Calculated properties

Crystal	Space group	System	Functional	Remark	Result
adsorbed Al(CH3)Cl2 → adsorbed Al(CH3)Cl + adsorbed Cl on η2-CuAl(001) with Al/Cu termination, lattice axes labelled so that b < c < a	-	-	r2SCAN+rVV10//rev-vdW-DF2	the same calculation in rev-vdW-DF2 missed its lab check	activation barrier from the adsorbed reactant 0.72 eV; energy of the transition state relative to the gas-phase reactant -1.51 eV
amorphous mixed oxide of indium, gallium and zinc in the atomic proportions 3:1:1	-	O atom (bonded to 1 In, 1 Ga and 1 Zn at 1.85 to 2.25 Å), melt-quench model no. 7, without defects	LAK on r2SCAN geometries	such values missed their lab check; a learned potential made the glass	quadrupole coupling C_Q of ¹⁷O 1.88 MHz
GaAs	F-43m	Te_As at the Ga core of the perfect 60° dislocation, Burgers vector 1/2⟨110⟩, line along ⟨110⟩, glide plane (111), core structure: glide set, with a 5/7 ring and a single period, one defect per 16.0 Å of line	r2SCAN	-	distance from Te to its nearest atom (at the core, charge +1) 2.69 Å; Löwdin charge of Te (at the core, charge +1) 0.19 e; distance of its best site from the core's centre (charge +1) 3.3 Å; excess Voronoi volume of its best site in the clean core (charge +1) 15.2 %
reaction Rh(acac)(cod)* → Rh(cod)* + acac* on Rh(111) precovered with 23.5 B per nm²	-	1.57 nm² cell, acac: acetylacetonate, cod: 1,5-cyclooctadiene	r2SCAN+rVV10//rev-vdW-DF2	the same calculation in rev-vdW-DF2 missed its lab check on clean surfaces' barriers; the surface itself rearranges; an adsorbed state may be short-lived; the layer has a lower arrangement that the search missed; the barrier may be far too high, as the path may not begin at the reactant's lowest pose; the saddle has no imaginary mode on a rigid slab; the search may have missed a lower arrangement of the layer; DFT didn't follow the whole path; the saddle is mainly another motion than the bond's breaking; the slab's lower magnetic state isn't used	activation barrier from the adsorbed reactant 0.54 eV
polar orthorhombic (Pca21) Hf0.5Zr0.5O2 with La on 3.12% of the cation sites, Gd on 3.12% of the cation sites and compensating vacancies on 1.56% of the O sites	-	stress-free, one quasi-random Hf15Zr15LaGdO63 cell, uniform polarization reversal through the tetragonal structure	r2SCAN+rVV10	4f levels left out	volume per cation site (at the transition state) 34.07 Å³; theoretical band gap (at the transition state) 4.0 eV
aqueous reaction [As(C6H4O2)(OH)4]⁻ + C6H6O2 → [As(C6H4O2)2(OH)2]⁻ + 2 H2O	-	ligand, in any protonation state: catecholate	r2SCAN-D4/SMD//B3LYP-D4 with 12 explicit outer waters	not checked against measurements, and ωB97M-V/SMD's mean absolute error on binding constants is 2.5 log units	log10 of the equilibrium constant at 25 °C 5.0
bare β-Ga2O3(010)	-	reaction H2 → H* + H* (dissociative adsorption), 1.37 nm² simulation cell	ωB97M-V//r2SCAN+rVV10	not checked against measurements	adsorption energy before reaction (negative if bound) -0.24 eV; reaction energy (from the separated reactants to the product, at the best site found) -1.66 eV
elementary step Al(C2H5)2Cl* → Al(C2H5)Cl* + C2H5* over Al/Cu-terminated CuAl2(101) (θ phase)	-	-	r2SCAN+rVV10//rev-vdW-DF2	the same calculation in rev-vdW-DF2 missed its lab check; the saddle is mainly another motion than the bond's breaking	activation barrier from the adsorbed reactant 0.49 eV; energy of the transition state relative to the gas-phase reactant -1.19 eV
one H2 molecule on free-standing monolayer 1H-WS2 with a vacancy of one W and three of its S neighbours (cut from the upper face)	-	-	rev-vdW-DF2 on r2SCAN+rVV10 geometries	r2SCAN+rVV10 missed its lab check on the few such cases measured; the defect has reconstructed, with an atom moved to another site; one such state, which may not be the lowest	energy relative to the free gas (dissociated and chemisorbed) -0.44 eV
InN(0001)-(2×2)-In_ad, clean surface	-	reaction HCl(g) → Cl* + H* (dissociative adsorption; Cl goes to the In adatom and H to the In rest atom) at an adatom and the nearest rest atom (bare In and bare In), 1.30 nm² simulation cell	rev-vdW-DF2//r2SCAN+rVV10	r2SCAN+rVV10 missed its lab check on barriers; a barrierless path may exist; the path was followed in a higher electronic state; the surface has already gained unpaired spins	activation barrier (from the adsorbed state) 0.12 eV
Ti5Si3	P6_3/mcm	Mn5Si3 structure, under uniaxial tensile stress along [2-1-10]	r2SCAN	run without spin, though a magnetic state lies lower at the highest stress	lowest phonon frequency (of the zone-centre optical modes, negative if imaginary, at 17.5% tensile strain) 2.90 THz
clean W(110)	-	O atom (bonded to C, and to 2 W of the surface) of intact adsorbed butanal, surface coverage 0.88 nm⁻²	PBEsol ΔSCF on r2SCAN+rVV10 geometries	its lab check passed, but had no case like this	core-level O 1s binding energy (from the Fermi level, calibrated to one measured line) 531.67 eV
TiO2:Zn,Ta (rutile, 4 Zn_Ti + 8 Ta_Ti in 12 f.u.)	-	lowest-energy configuration located, stress-free, space-group symmetry P42/mnm, ideal rutile axes with a ≤ b, clamped single domain at 0 K	PBEsol	the same calculation in r2SCAN+rVV10 missed its lab check; undoped rutile TiO2 comes out much too soft	mean static permittivity 38.8; static permittivity along a 39.5; static permittivity along b 39.5; static permittivity along c 37.4
barium-doped Hf0.5Zr0.5O2, monoclinic P21/c polymorph, 3.12% cation-site substitution, 1.56% of O sites vacant as compensation	-	coherent with the (001) plane of the polar phase at +2% biaxial strain, in its own most stable orientation, one SQS supercell (Zr16Hf15BaO63)	r2SCAN	not checked against measurements	energy relative to the polar Pca21 film -63.8 meV per formula unit
homoepitaxial Ru adatom at the A step of Ru(0001) (square microfacet, Sb in every third edge site)	-	-	PBEsol	the same calculation in r2SCAN+rVV10 missed its lab check on barriers; the adatom is metastable, as it's lower once it enters or rearranges the surface; a lower route may have been missed; functionals disagree on its spin; the added element's arrangement is assumed	hopping barrier on the upper terrace 0.750 eV
dissociative electron ionisation of isolated Co(CF3)(CO)4 (products: Co(CF3)(CO)3, CO⁺, 2 e⁻)	-	-	PBE0-D3(BJ)//ωB97X-D3(BJ)	not checked against measurements; a ground state's spin is unsure	thermochemical threshold energy at 0 K 15.33 eV
4H-SiC	P63mc	Ga on Si's site next to vanadium (V, which isn't a vacancy) on Si's site, on the hexagonal site of Si and the quasi-cubic site of Si, net spin 0 μB at charge 0 and 1 μB at charge -1	DD-r2SCAN + one-dimensional multiphonon theory with HSE06 coupling	other routes probably dominate; such values missed their lab check badly, and real capture can be far faster	direct multiphonon capture cross-section at 300 K (electron capture at charge 0) 3.7e-23 cm²; direct multiphonon capture cross-section at 300 K (hole capture at charge -1) 1.1e-20 cm²
bare AlN(10-10)	-	C atom (in C4H10Al; bonded to 3 H and C; C-C 1.54 Å) of reacted AlEt3 (split into C4H10Al (on Al and N) and C2H5 (on Al)), coverage 1.08 per nm²	r2SCAN+rVV10	other products may be lower	shortest bond length C-H 1.09 Å; longest bond length C-H 1.11 Å; height above the adsorbate-free surface's top heavy atom 2.5 Å
OsSi	Pm-3m	unsupported nanowire of diameter 0.48 nm with its axis along [110], made, 6 atoms per unit cell, composition Os3Si3	r2SCAN	partly reconstructed from the ideal cut	mean change in bond length on relaxing from the ideal cut -4.4 %; largest distance between nuclei across the wire 3.4 Å
HfZrO4	Pc	N_O–W_Hf complex, ordered alloy, ground-state structure in each charge state	DD-r2SCAN	not checked against measurements	transition level above valence band (+1/0) 4.00 eV; pressure coefficient of the transition level's height above the valence band (+1/0) 28 meV/GPa; pressure coefficient of the transition level's depth below the conduction band (+1/0) -15 meV/GPa
TaAl3	I4/mmm	D022 structure, under a constant hydrostatic pressure of 4 GPa, in tension along [001], other stresses relaxed, stress and strain counted from the hydrostatic state	r2SCAN	-	transverse strain (perpendicular to the load and to [100], at 1% tensile strain) -0.2 %; transverse strain (perpendicular to the load and to [100], at 2.5% tensile strain) -0.4 %; transverse strain (perpendicular to the load and to [100], at 5% tensile strain) -0.7 %; transverse strain (perpendicular to the load and to [100], at 7.5% tensile strain) -1.0 %; transverse strain (perpendicular to the load and to [100], at 10% tensile strain) -1.2 %; transverse strain (perpendicular to the load and to [100], at 12.5% tensile strain) -1.3 %
a 6-atom Re cluster on bare GaN(10-10)	-	lowest form found, unreacted with the surface	rev-vdW-DF2	the same calculation in r2SCAN+rVV10 missed its lab check; a larger cell may hold a lower, longer shape; rests on an intact structure that is metastable against reacting with the surface; the flat form isn't level	binding energy per atom against isolated adatoms (positive if bound) 2.08 eV; energy to detach one atom as an isolated adatom 3.55 eV; energy per atom relative to the bulk metal 2.32 eV; binding energy per atom against free atoms (positive if bound) 5.76 eV; energy to split into adsorbed clusters of 4 and 2 atoms 3.83 eV; energy to split into adsorbed clusters of 3 and 3 atoms 4.82 eV
monoclinic ZrO2	-	Ge_Zr–Si_Zr complex, charge state -2	r2SCAN	such values missed their lab check, which had only other elements	initial-state Zr 3d binding-energy shift from the perfect crystal (one atom 2.6 Å from the defect's centre) -0.28 eV; initial-state Zr 3d binding-energy shift from the perfect crystal (one atom 4.5 Å from the defect's centre) -0.48 eV; initial-state Zr 3d binding-energy shift from the perfect crystal (one atom 4.7 Å from the defect's centre) -0.15 eV
melt-quenched amorphous InGaZnO4 (quench rate 3 K/ps)	-	O atom (bonded to 1 In, 1 Ga and 1 Zn; 3.25 Å from the defect) at an O vacancy (charge +2; the missing O was bonded to 1 In, 1 Ga and 1 Zn; nearest metals In at 2.1 Å, Ga at 2.4 Å, Zn at 2.7 Å, Ga at 3.6 Å and Ga at 3.7 Å)	HSE06 on r2SCAN geometries	such values missed their lab check; a learned potential made the glass; includes a lasting rearrangement of the glass	quadrupole coupling C_Q of ¹⁷O -5.31 MHz
(100) surface of β-ZrF4 with one ZrF4 unit added	-	reaction Zr* + 4 F* + 2 Si(CH3)3(OCH3)(g) → ZrF2(OCH3)2(g) + 2 SiF(CH3)3(g) at the added Zr atom (originally bonded to 6 F), in-plane supercell area: 1.54 nm2	ωB97M-V//r2SCAN+rVV10	r2SCAN+rVV10 missed its lab check on which materials etch	overall reaction energy per atom removed 1.80 eV
single Cr adatom at a close-packed step on the Cu(100) surface	-	-	transition-state theory on PBEsol with r2SCAN+rVV10's prefactor	the same calculation in r2SCAN+rVV10 missed its lab check on barriers; the prefactor is assumed, and may be tenfold off	rate per path of descending the step by exchange (25 °C) 340 s⁻¹; rate per path of descending the step by exchange (100 °C) 34000 s⁻¹; rate per path of descending the step by exchange (250 °C) 6.6e+06 s⁻¹; rate per path of descending the step by exchange (400 °C) 1.2e+08 s⁻¹
CH3CH2OH on the methylcyclopentadienyl-modified Ir(111) slab (initial MeCp surface density 1.9 per nm²)	-	periodic surface cell of 1.61 square nanometres	rev-vdW-DF2	this method missed its lab check on clean surfaces; the clean surface's cell may differ in width; it binds differently on the clean surface	change in adsorption energy from the clean surface (positive if weaker) 0.16 eV
the aqueous reaction HF + SiF3(SiH2PH2) → SiF4 + SiH3(PH2)	-	undissociated molecules at 1 mol/L in pure water, no explicit solvent	PBE0-D3(BJ)/SMD//B3LYP-D4	checked against only a few measurements; the continuum hydrates HF too weakly	Gibbs energy of reaction at 25 °C -111.3 kJ/mol
S-substituted N dangling bond (three Ga back-bonds) near the Si3N4/polar GaN interface	-	N-face GaN(000-1)/Si3N4, interface no. 2, 1.0 Å on the GaN side	HISS	one site in one model; a metastable level in HSE06; the carrier is trapped on other atoms nearby; the same calculation in HSE06 missed its lab check	transition level above valence band of GaN (+1/0) 1.22 eV
monoclinic HfO2	P21/c	Se on O's site, charge -1, spin 1/2, on the O site with 3 Hf at a mean 2.08 Å, about C1 symmetry, nucleus: Hf with 7 O at 2.05 to 2.24 Å, 3.48 Å from the atom with the most spin	DD-PBE0 on HSE06 geometries	hardly checked against measurements for such a metal; the orbital term is left out, and may be large; the isotropic part lacks core polarization	isotropic ¹⁷⁷Hf hyperfine coupling a 8.03 MHz; axial ¹⁷⁷Hf hyperfine coupling b (A∥ = a + 2b) -0.34 MHz
TaB2	P6/mmm	C_i migration, along the fastest axis, parallel to the (001) plane, CH4 and H2 partial pressures of 1 bar each, dilute-solution approximation, compound formation neglected	RPBE + harmonic transition-state theory on rescaled r2SCAN geometries and vibrations	not checked against measurements; the real crystal is probably full of vacancies, unlike this ideal one	log10 of the permeability in atoms/(m s) (100 °C) -67.1; log10 of the permeability in atoms/(m s) (400 °C) -25.0; log10 of the permeability in atoms/(m s) (800 °C) -5.2
interstitial O near the interface of SiO2 on Si0.75Ge0.25(001) strained to Si	-	0.1 Å inside the Si0.75Ge0.25 from interface no. 1, bonded to 2 Si for the 0 charge state, to 2 Si for the -2 charge state	TASK	one site in one model; its rebonding leaves an atom further out short of a bond; the same calculation in HSE06 missed its lab check	effective correlation energy U (charge -1) -2.82 eV